Formula, Symmetry, Case, Theory, Density of states N(E) averaged over approximately E_F ± 0.4 eV [states/eV per atom]
tetragonal SrCa2Pd2, P4/mbm, -, HLE17, 0.460
monoclinic Y8SbB18, C2/m, close pair, GGA-PBEsol, 0.269